Q: What does PBEsol give for AlIn₃As₃Sb/AlGa₃Sb₄ (cation first, ε = +0% in AlGa₃Sb₄)?
A: The absolute barrier strain is 0.465 %.

Q: What does HSE with spin-orbit coupling, exact exchange interpolated by composition give for the AlGaIn₂Sb₄ system at a strain level of −2 percent?
A: The height of the lowest X or L conduction-band minimum is -0.105 eV.

Task: estimate the PBEsol result for NpOSe in P4/nmm.
Answer: f → unoccupied band transition energy within Hubbard-I 6.5 eV

Q: What does r2SCAN give for BaAuBi in F-43m?
A: The calculated Eg is 0.00 eV.

Q: What does r2SCAN give for Ca2ErCuH2 in P4mm?
A: The ΔEf is -0.38 eV per atom.

Q: What does PBEsol give for germanium (111) surface strained by −2% with chlorine, fluorine and nitrogen each occupying a third of the sites (remark: counted from the hydrogen-terminated face)?
A: The induced surface stress Δσs is 4.15 N/m.

Q: What does DD-r²SCANH with spin-orbit coupling give for F6 Ti1 Tl2 in P-3m1?
A: The calculated Eg is 6.64 eV.

Task: estimate the r2SCAN result for Ba2 Li2 O10 Ta3(0 0 1) in I4/mmm.
Answer: E_vac − EF 1.94 eV

Task: estimate the r2SCAN result for Cu2 Ni3 Sb6 in P-3m1.
Answer: magnetic moment per atom 0.00 μB/atom

Task: estimate the VASP (PBEsol with hybrid band edges) result for 10^16.7 cm⁻³ Mg-doped InP from growth at 1000 °C and anion share 0.4.
Answer: log10 of the p-type carrier density in 1/cm³ 16.68, log10 of the compensating charge density in cm⁻³ 15.03, log₁₀ of the solute saturation concentration in cm⁻³ 20.10 and dopant supersaturation -0.967 eV

Task: estimate the PBEsol result for a 30-micron zincblende Al₃GaN₄ film with a doping level of 2 x 10^15 cm^-3.
Answer: ΔE vs. binaries 19.3 meV/atom

Task: estimate the PBEsol result for Ga4AsSb3 at −2% strain.
Answer: ΔE vs. binaries 22.1 meV/atom

Q: What does VASP (PBE, rigid bands) give for H|Ge1Si1|F at +2.5% strain with 5×10¹² electrons per cm²?
A: The Stark contribution to the band-gap shift is 6 meV.

Q: What does our DFT code (r²SCAN) give for arsenic-doped ZnTe containing 1 mol% CdTe, with a dopant concentration of 10^17.5 cm⁻³, grown at 700 °C and anion share 0 (remark: in holes, at the solubility limit)?
A: The log10 of the doping limit in cm⁻³ is 20.00.

Task: estimate the r2SCAN result for I1 La2 Os2 in P-6m2 (face: (0 0 1)).
Answer: Wulff-averaged surface energy 0.66 J/m^2, area fraction of the dominant facet family in the Wulff shape 43 %, equilibrium crystal shape (ECS) flatness 2.6, elongation ratio of the Wulff shape 1, equilibrium morphology sphericity 0.81 and energy of formation of a 5 nm nanocrystal -0.526 eV per atom

Task: estimate the PBE result for the (100) surface of Sr3Ir4Sn4 in I-43m.
Answer: surface energy per unit area 1.11 J/m^2

Task: estimate the r2SCAN result for Al12 Mo1 in Im-3.
Answer: magnetic moment per atom 0.00 μB/atom

Task: estimate the r2SCAN result for Bi1 Mg1 Pt1 in F-43m.
Answer: ρ_calc 10.53 g cm⁻³, cohesive energy (E_coh) 3.83 eV per atom and Fermi-level density of states 0.37 per eV per atom

Task: estimate the PBEsol interface line-up with HSE06 oxide band edges result for TiN gate on 2.1 nm HfO₂ over a 0.5 nm SiO₂ interfacial layer (2 N incorporated in the O plane, 4 Hf in the contact plane, 2 of the second-plane sites vacant).
Answer: effective metal work function 4.02 eV

Task: estimate the RPBE result for Au1 Bi1 Pd8(1 2 1) in P4/m.
Answer: O adsorption energy (RPBE) 1.43 eV, RPBE-calculated adsorption energy E_ads for OH 0.86 eV and RPBE adsorption energy of O relative to that of OH 0.57 eV

Task: estimate the HSE06 result for F6 Li3 Rh1 in R3.
Answer: calculated Eg 4.70 eV

Task: estimate the r2SCAN result for ordered Mg₀.₅Zn₀.₅ in Pm-3m.
Answer: magnetic moment per atom 0.00 μB/atom

Q: What does effective-mass theory with HSE06 parameters and dopant level, in ionisation statistics give for silicon doped with 3×10¹³ cm⁻³ of gallium at a strain of +0.32%?
A: The freezeout temperature is 58.1 K.

Task: estimate the r2SCAN result for Re47Sn in P-62m.
Answer: ρ_calc 20.74 g cm⁻³, energy relative to competing phases 29 meV/atom and Fermi-level density of states 0.78 per eV per atom

Q: What does r2SCAN give for O6 Pb3 Ti1 in R3?
A: The atomic volume is 13.8 Å³/atom.

Q: What does r²SCAN+rVV10 give for Au1 Co1 O2 in R-3m?
A: The ΔEf is -0.97 eV per atom.

Q: What does r²SCAN+rVV10 give for F4 O3 Ta2 in Cmcm?
A: The calculated Eg is 3.55 eV.

Task: estimate the r2SCAN result for B4 Er1 Ir4 in P4₂/nmc.
Answer: atomic volume 11.8 Å³/atom

Task: estimate the r2SCAN result for Au4 Pb1 Th1 in F-43m.
Answer: ρ_calc 15.66 g cm⁻³, energy relative to competing phases 183 meV/atom, cohesive energy (E_coh) 4.09 eV per atom and Fermi-level density of states 0.40 per eV per atom

Task: estimate the an optimally tuned hybrid (PBE-based) result for gamma-Na₂MoO₄.
Answer: tuned SR EXX fraction 28.1 % and spread of the Wannier function used for tuning 3.11 Å²

Task: estimate the r2SCAN result for Si: silicon with 3 Ag and 1 H added, structure 93b381.
Answer: energy relative to the initial configuration -0.58 eV

Task: estimate the r2SCAN result for Cd1 Nd1 Sn1 in Pnma.
Answer: atomic volume 26.6 Å³/atom